First-principles data

Within r²SCAN ΔSCF on r²SCAN+rVV10 geometries, a Zr atom (in C9H17N2Zr; bonded to 2 N and 5 C, and to 2 N and Al of the surface) of reacted ZrCp(NMe2)3 (split into C9H17N2Zr (on Al and N) and C2H6N (on Al)) on clean AlN(10-10) (0.59 nm⁻² coverage) (remark: not checked against measurements; other products may be lower; less sure for a transition metal in a compound) is found to have an initial-state part of the Zr 3d5/2 shift (relative to Zr bonded to 3 N and 5 C in gaseous ZrCp(NMe2)3) of 2.62 eV.